Calculated properties

We ran vdW-DF2 on CaHOBr [P63mc] and found that its calculated energy band gap is 4.2 eV.

When CdZn5S5Se [P3m1] is calculated with PBEsol+D3, the calculated energy band gap is 1.4 eV.

We ran N12 on SnGe4Se4Te [R3m] and found that its calculated energy band gap is 0.3 eV.

We ran HISS on LuZnGa5 [P4/mmm] and found that its calculated energy band gap is 0.0 eV.

When Zn3AgLa2 [Cm] is calculated with HSE, the calculated energy band gap is 0.0 eV.

When TiSi2C3 [P63mc] (+3% uniaxial strain along [0001], other dimensions held) is calculated with HSE, the calculated energy band gap is 1.6 eV.

We ran HSE on MoHf3 [Immm] and found that its calculated energy band gap is 0.0 eV.

When CdNaSb [P63/mmc] is calculated with r²SCANh, the calculated energy band gap is 0.8 eV.

When Sc6AlN7 [Immm] is calculated with HISS, the calculated energy band gap is 1.7 eV.

We ran r²SCAN0 on Zn6Te5S [Cm] and found that its calculated energy band gap is 2.7 eV.

When Cs2Sr2PBi [P4mm] (+1.5% (100) biaxial strain) is calculated with WC, the calculated energy band gap is 0.8 eV.

When Zn3CdSe2Te2 [Cm] (+2.4% (001) biaxial strain) is calculated with AM05, the calculated energy band gap is 0.4 eV.

We ran GW (G0W0 from HSE06) on Al5As2Bi3 [R3m] (keeping the Al5As2Sb3 lattice) and found that its calculated energy band gap is 0.9 eV.

We ran HSE06+D3 on Ga2TeS [P63mc] (at 1 GPa) and found that its calculated energy band gap is 1.4 eV.

We ran HISS on InSnRbBr2Cl4 [C2] and found that its calculated energy band gap is 4.0 eV.

When AlGa3SnAs2Se [Cm] is calculated with HSE, the calculated energy band gap is 1.1 eV.

We ran HSE on Pd2MgCaSi2 [P-3m1] and found that its calculated energy band gap is 0.0 eV.

We ran HSE on SrCsH2F [P4/mmm] (+3% equibiaxial strain in (001), other strain components zero) and found that its calculated energy band gap is 3.8 eV.

When OsTiTe [F-43m] is calculated with GW (G0W0 from r²SCAN), the calculated energy band gap is 0.7 eV.

When Zn4SSe2Te [Pmm2] (+3.6% shear strain between [100] and [010]) is calculated with r²SCAN, the calculated energy band gap is 1.5 eV.

We ran r²SCAN on NaCl-type SrO (+1.2% (110) biaxial strain) and found that its calculated energy band gap is 3.7 eV. Experimentally, unstrained SrO (NaCl type, Fm-3m) has a band gap of 6.0 eV (approximate).

We ran HSE on Au2MgCa [P4/mmm] ([100], [001] shear strain component = +3.6%) and found that its calculated energy band gap is 0.0 eV.

We ran HSE on CdAg2SiS2Se2 [Fmm2] and found that its calculated energy band gap is 1.6 eV.

When Ni2InSn [Cmcm] is calculated with HISS, the calculated energy band gap is 0.0 eV.